[DFT (r2SCAN)] AuSr₂ [Cmc2₁]: intensity reflection coefficient at 450 nm = 57 %, intensity reflection coefficient at 550 nm = 67 %, intensity reflection coefficient at 633 nm = 67 %, intensity reflection coefficient at 650 nm = 67 %
[DFT (r2SCAN)] Cu₃Ga₂Sr₂ [C2/m]: intensity reflection coefficient at 450 nm = 48 %, intensity reflection coefficient at 550 nm = 55 %, intensity reflection coefficient at 633 nm = 56 %, intensity reflection coefficient at 650 nm = 56 %
[DFT (r2SCAN)] Ge₄In₂Sr₃ [C2/m]: intensity reflection coefficient at 450 nm = 52 %, intensity reflection coefficient at 550 nm = 50 %, intensity reflection coefficient at 633 nm = 50 %, intensity reflection coefficient at 650 nm = 49 %
[DFT (r2SCAN)] CaGa₂La [P4/mmm]: intensity reflection coefficient at 450 nm = 61 %, intensity reflection coefficient at 550 nm = 65 %, intensity reflection coefficient at 633 nm = 64 %, intensity reflection coefficient at 650 nm = 63 %